Calculations on the reaction TiClBr2(g) → TiBr2(g) + Cl(g) with ωB97M-V//ωB97X-D3(BJ) (remark: not checked against measurements) yield a BDE(0 K) of 4.31 eV.
Calculations on the gas-phase dissociation SnF4(NCMe)⁺ (rearranged) → SnF3(NCMe) + F⁺ (NCMe: acetonitrile) with ωB97M-V//ωB97X-D3(BJ) (remark: not checked against measurements) yield a ΔE of dissociation at 0 K of 11.24 eV.
With r2SCAN+rVV10, we obtain for the reaction N-H* + SiH2I2 → N-SiHI2* + H2 (first ligand exchange) on (0001) surface of β-Si3N4 covered with NH2 (6.0 nm⁻²) and NH (6.0 nm⁻²) (in-plane supercell area of 1.50 nm²) (remark: not checked against measurements) an adsorption energy prior to reaction (negative values indicate binding) of -0.68 eV, an energy of reaction ΔEr (reactants and products both separated) of -1.05 eV, a net energy change for adsorption plus surface reaction, starting from separated reactants and excluding product desorption of -1.11 eV and a gaseous product desorption energy of 0.06 eV.
With ωB97M-V//ωB97X-D3(BJ), we obtain for the reactant complex of the gas-phase ligand exchange Ni(tmeda)Cl2 + AlH(CH3)2 → NiH(tmeda)Cl + Al(CH3)2Cl (triplet; tmeda: tetramethylethylenediamine) (remark: not checked against measurements) a H(298 K) − ΣH(free reactants, 298 K) of -87.5 kJ mol⁻¹.
Calculations on a metal with a share of the trapped electrons at an O vacancy holding one H (charge -1; with two electrons trapped on metals) in amorphous oxide with a metal composition of In:Ga:Zn = 3:2:1 with r2SCAN ΔSCF (remark: not checked against measurements; a learned potential made the glass; without the cell's charged background, about 0.2 eV higher per unit of positive charge; most sites may ionize in a larger cell; some sites include a lasting rearrangement of the glass; most sites are probably less stable than at charge +1) yield a mean In 3d core-level binding-energy shift over 9 In sites (relative to the In mean in the defect-free film) of -0.51 eV, a lowest In 3d binding energy shift among 9 In sites with respect to the In average in the defect-free film of -0.92 eV and an In 3d binding energy minus its mean over In atoms in the defect-free film, highest of 9 sites where the atom in question is In of -0.07 eV.
Calculations on the reaction BCl3 → BCl2* + Cl* (opening one of the surface's Si-Si bonds) on Si(100) (2×1) reconstructed surface with every dimer atom capped by one Cl (10 Pa gas pressure, 1.18 nm² cell) with transition-state theory on HSE06-D3(BJ)//r2SCAN+rVV10 (remark: r2SCAN+rVV10 missed its lab check on sticking probabilities) yield an Arrhenius activation energy of the reaction from the adsorbed state at 250 °C of 2.99 eV, a log10(k/s⁻¹) from the adsorbed state at 250 °C of -18.1, a base-10 logarithm of the reverse rate coefficient in s⁻¹ at 250 °C of 1.6 and a log10(r_fwd / s⁻¹) per site at 250 °C, reverse reaction neglected of -27.3.
Calculations on the nitrogen-on-oxygen substitutional defect in amorphous indium-gallium-zinc oxide (In:Ga:Zn molar ratio of 2:1:1) (O site originally coordinated by two Ga (1.86, 1.88 Å), one Zn (2.10 Å) and one In (2.14 Å)) with DD-PBE0 (remark: a learned potential made the glass; not checked against measurements, and a related check on crystals missed; one site in one model) yield a ΔE for filling V_O with ½N2 (q = 0 → -1, EF = E_CBM, negative if favorable) of -0.91 eV and a ΔE for filling V_O with ½N2 (q = +2 → -1, EF = E_CBM, negative if favorable) of -1.84 eV.
With RPBE//rev-vdW-DF2, we obtain for the reaction BHN(CH3)2* → BN(CH3)2* + H* on Mo(111) (remark: not checked against measurements) an energy change of the surface reaction, each species adsorbed on its own of -0.18 eV.
Calculations on the ligand transfer O* + PCl3 → O-PCl2* + Cl*, which hands Cl to a top Hf atom (originally bonded to 6 O) on clean m-HfO2(-111) (surface area of 1.31 nm² per cell) with r2SCAN+rVV10 yield a r(Cl-Hf) at the TS, bond formed of 4.07 Å, a r(P-O) at the TS, bond formed of 1.64 Å, a r(P-Cl) at the TS, bond broken of 2.61 Å and a lower bound on the imaginary frequency of the transition state of 154 cm⁻¹.
Calculations on gaseous TaFCl (name: chlorofluorotantalum) with binary-encounter-Bethe (BEB) theory on Hartree-Fock orbitals with an ωB97M-V threshold (remark: not checked against measurements; Hartree-Fock's electronic state may differ from DFT's; a ground state's spin is unsure) yield a ⟨σ_ion v⟩ for Maxwellian electrons at kT_e = 2 eV of 4.1e-16 m³/s, a ⟨σ_ion v⟩ for Maxwellian electrons at kT_e = 3 eV of 2.7e-15 m³/s, a ⟨σ_ion v⟩ for Maxwellian electrons at kT_e = 5 eV of 1.5e-14 m³/s and a ⟨σ_ion v⟩ for Maxwellian electrons at kT_e = 10 eV of 6.8e-14 m³/s.
With RPBE, we obtain for Ru substituting for Ir at the Σ5 (310)[001] symmetric tilt grain boundary in CsCl-type IrAl (one solute atom per 0.85 nm²) (remark: not checked against measurements) a Δ(2γ_int) per solute atom in the Rice-Wang model, solute at its most stable site on either fracture surface (negative = embrittling) of 0.41 eV.
Calculations on the reaction Mo(PhEt)2 → C16H19Mo* + H* (by C-H scission, on the surface's metal atoms; Mo(PhEt)2 = bis(ethylbenzene)molybdenum) at a full inhibitor layer of bis(dimethylamino)dimethylsilane (bound by SiMe2(NMe2)2 → SiC4H12N* + C2H6N*; 1.1 per nm²), less one molecule per cell, on bare TiN(100) (1.78 nm² cell) with r2SCAN+rVV10 (remark: not checked against measurements; a structure isn't fully relaxed; from a constrained structure, not a true saddle) yield a transition-state level, with the zero of energy at the separated reactants of 0.13 eV and a shift of the transition-state energy by the inhibitor, inhibited less uninhibited surface, each at its best site of 0.20 eV.
Calculations on K at an interstitial site in cubic indium monoarsenide (F-43m, #216) (dopant-favourable growth limit, μ_K − μ_K(elemental) = -0.99 eV) with r2SCAN+rVV10 with HSE06 band edges (remark: a lower state may be missing; not checked against measurements) yield a defect formation energy at the valence band maximum (q = +1) of 1.25 eV and an energy of defect formation with the Fermi level at the gap centre of 1.46 eV.
Calculations on the gas-phase DEA reaction BCl(NH3) + e⁻ → B(NH3) + Cl⁻ with r2SCAN-D4//ωB97X-D3(BJ) (remark: not checked against measurements) yield a 0 K thermochemical threshold energy of 1.29 eV.
Calculations on Pd2Be (I4/mmm, #139) with r2SCAN with spin–orbit coupling (remark: not checked against measurements) yield an areal ballistic conductance for transport normal to the (001) plane of 0.751 ×10¹⁵ S/m², an areal ballistic conductance for transport normal to the (100) plane of 0.849 ×10¹⁵ S/m², an areal ballistic conductance for transport normal to the (110) plane of 0.842 ×10¹⁵ S/m², an areal ballistic conductance for transport normal to the (101) plane of 0.826 ×10¹⁵ S/m², an areal ballistic conductance for transport normal to the (111) plane of 0.845 ×10¹⁵ S/m² and an orientation-averaged ballistic conductance per unit area of 0.820 ×10¹⁵ S/m².
With CCSD(T)//ωB97X-D3(BJ), we obtain for the polar dissociation of an isolated GaO2 molecule to GaO⁺ and O⁻ by electron impact (remark: not checked against measurements) a 0 K thermochemical threshold energy of 11.72 eV.